Calculated properties

With r2SCAN+U, we obtain for Mo3O8 [P2/c] a modulus of rigidity (G) of 13 GPa and a modulus of elasticity in tension of 34 GPa.

Calculations on Hf2WO7 [No. 4] with r2SCAN+rVV10 yield an average volume per atom of 11.8 Å3/atom.

Calculations on Cs4Er2InGaBr12 [P-1] with r2SCAN+rVV10 yield a formation enthalpy of -1.84 eV per atom.

With DFT (r2SCAN), we obtain for the (101) face of CaLuCo2C2 [No. 115] a surface energy σ of 1.61 J m-2.

Calculations on LuMoO3 [No. 63] with DFT (r2SCAN) yield an average volume per atom of 12.5 Å3/atom.

Calculations on Nb8Fe7CoSb8 [F-43m] with DFT (r2SCAN) yield a theoretical VBM–CBM gap of 0.00 eV.

Calculations on GaHfN [No. 28] (without spin polarization) with DFT (r2SCAN) yield a theoretical VBM–CBM gap of 0.00 eV.

With DFT (r2SCAN), we obtain for CaCo2AlSi2 [Amm2] a magnetic moment per atom of 0.00 μ_B/atom.